Compound & Space group & Method & Result \\
\hline
ScTe2O5Cl & P-1 & DD-r²SCANH with spin-orbit coupling & lowest direct band-to-band transition energy minus band gap in DD-r2SCANH 0.09 eV \\
barium azide & C2/m, #12 & HSE06 & computed minimum vertical gap between the valence and conduction bands 4.95 eV \\
CoScO3 & R3c, #161 & DD-r²SCANH & lowest direct band-to-band transition energy minus band gap in DD-r2SCANH 0.00 eV \\
CaCoGe2 & Cmcm & GGA-PBEsol & electron-phonon-coupling-weighted log-average phonon energy 11.4 meV; defect-free London length λ_L 57 nm; clean-limit coherence length 161 nm; superconducting gap variation over the Fermi surface 61 %; twice the first moment of the Eliashberg function α²F(ω) 153 meV² \\